Crystal & Symmetry & Case & Functional & Remark & Specific surface energy [J m-2] \\
\hline
CsS3 & P-1 & (010) surface, 9.1 Å film & LDA & doubtful: it includes the strain energy of another functional's geometry & 0.15 \\
La2BiS & R-3m & (10-10) surface, 7.6 Å film & r²SCAN & - & 1.00 \\
Ca2NCl & P63/mmc & (11-20) surface, 5.4 Å film & HSE & - & 1.00 \\
Zr2AuZn & P4/mmm & (110) surface, 8.7 Å film & r²SCAN & - & 1.56 \\
Pd8AuIn2(010) slab & Immm & slab thickness = 10.6 Å & HSE & doubtful: it includes the strain energy of another functional's geometry & 1.33 \\
ordered Mg0.4Zn0.6S0.2Se0.8(100) slab & Imm2 & slab thickness = 8.0 Å & HISS & doubtful: it includes the strain energy of another functional's geometry & 0.45 \\
Ca4Pt3(10-11) slab & R-3m & slab thickness = 8.3 Å & HSE & doubtful: it includes the strain energy of another functional's geometry & 0.83 \\
In5GaSb6 & C2 & (100) surface, 6.8 Å film & r²SCAN & - & 0.48 \\